Computed values

## Ti2Cu3Al [Cmmm, no. 65]
PBEsol results
net spin moment: 0.21 Bohr magnetons per atom

## TlGaSeTe [P-6m2, no. 187]
r2SCAN+D3(BJ) results
volume: 30.3 Å^3/atom

## Ta5Mn4Ni [P4/mmm, no. 123], biaxially strained by +3% in the (001) plane
GAM results
volume: 14.8 Å^3/atom

## MgIn2 [I4/mmm, no. 139], +1.5% strain applied along the [110] axis
MACE-MPA-0 (machine-learned potential) results
volume: 24.8 Å^3/atom

## SrAg6Si2 [P4/mmm, no. 123], lattice parameters set to CaAg6Si2 values
PET-OMAD-S (machine-learned potential) results
single-crystal elastic constant C44: 56.38 GPa
ν_VRH: 0.342
longitudinal acoustic velocity (polycrystalline average): 4.300 km s⁻¹
isotropic aggregate V_S: 2.106 km s⁻¹
θ_D^el: 270.2 K

## Cs2TeCl2Br4 [I4/mmm, no. 139]
PBEsol results
E_form: -1.30 eV/atom

## BaCa2Zn2MgCd [R3m, no. 160]
HSE06 results
wavenumber of the lowest-lying optical phonon at the Brillouin zone centre (negative if imaginary): 49.09 1/cm

## YInOTe2 [P4/nmm, no. 129]
OFR2 results
volume: 25.6 Å^3/atom

## TiRhPtZn [I-4m2]
HSE06 results
electronic density of states near the Fermi level (within about 0.4 eV): 0.411 states/eV per atom

## hexagonal diamond Si [P63/mmc], +0.75% shear strain between [11-20] and [0001]
PBEsol results
remark: doubtful: the gap is so narrow that the bands may be inverted
conduction-band effective mass: 0.27 m₀
measured: unstrained Si (phase not stated): electron mass = 0.19 m_e (smallest effective mass)

## Cu2HgSiS2TeSe [P1, no. 1], biaxially strained by -1.5% in the (001) plane
HSE06 results
calculated direct band gap: 1.315 eV
strain energy: 2.308 meV atom⁻¹
mean in-plane stress (negative in compression): -1.088 GPa

## WTe2F [R-3m, no. 166]
PET-OMat-S (machine-learned potential) results
remark: without LO-TO splitting
highest phonon wavenumber at q = 0 (without LO–TO splitting): 188 1/cm